{"compound": "clean h-La₂O₃(0001) surface", "system": "F atom (bonded to C, and to La of the surface) of intact adsorbed hexafluoroacetylacetone (enol), coverage 0.83 per nm²", "method": "r2SCAN+rVV10", "interatomic distance between bonded F and C atoms [Å]": 1.36, "r(F_ads–La_surf) [Å]": 2.90, "vertical distance above the highest heavy atom of the adsorbate-free surface [Å]": 2.0}